According to DFT (r2SCAN), monoclinic Si6GeCSn4 [C2] (remark: doubtful: it includes the strain energy of another functional's geometry) has a ΔE_mix vs. Imm2 Si3GeSn2 and Imm2 Si3CSn2 of -25.20 meV/atom.